At the DFT-r2SCAN level, CoTeSe (P213, no. 198) shows a Co atomic magnetic moment μ(Co) of 1.14 μ_B and a Te atomic magnetic moment μ(Te) of -0.05 μ_B.

According to DFT-r2SCAN, CeEuCu4Si4 (P4/mmm) has a Ce atomic magnetic moment μ(Ce) of -0.75 μ_B and a Eu atomic magnetic moment μ(Eu) of 6.66 μ_B.